With PBE+D3(BJ), we obtain for the (100) surface of Rb2S3 [Cmc21] (11.0 Å film) a conduction band minimum below the vacuum level of 3.05 eV.